Computed values

Cl/Si0.5Ge0.5(100)-(2×1) (two Cl per dimer, one on each atom), reaction Si3H8 → SiH(SiH3)2* + H*, A = 1.22 nm² per cell by r2SCAN+rVV10 (remark: one random arrangement of the alloy) -> d(Si–Si) of the newly formed bond in the product 2.36 Å, product-state length of the newly formed H–Ge bond 1.56 Å